- Mo₃W (space group Pm-3n), cell parameters taken from Ta₃W: DFT (LDA) (remark: doubtful) density of states within about 0.2 eV of the Fermi energy 0.571 states/eV per atom
- Ti2CuAl3 (space group R-3m), +1.5% biaxial strain in the (11-20) plane: DFT-HSE06 volume 16 Å³/atom
- PbNb₂O₆ (lead niobate) (space group C2/m): evGW0@r2SCAN calculated Eg^dir 4.728 eV
- AlPt₂Sc₃ (space group Immm), -3% (001) biaxial strain, out-of-plane dimension fixed: DFT-r2SCAN lowest optical-branch frequency at the BZ center (negative for an imaginary mode) 65.64 1/cm